compound & symmetry & system & theory & result \\
\hline
AlIn2N2As & P3m1, No. 156 & substitutional Si impurity at the As site (Si_As), 1-in-4 replacement & r2SCAN & lattice constant a 3.651 Å; lattice constant c 9.141 Å; mean distance from the doped site to its 4 nearest neighbours 2.437 Å; change in volume per atom -0.258 % \\
Sc8Te9Se3 & Pm, No. 6 & - & r²SCAN0 & calculated band gap 1.45 eV \\
Bi2Zn2Ca(10-11) slab & P-3m1, No. 164 & t_film = 7.0 Å & PBEsol & ionization potential 4.29 eV \\
Cd2MgSSe2(010) slab & Imm2, No. 44 & t_film = 12.6 Å & r2SCAN & calculated band gap 2.16 eV \\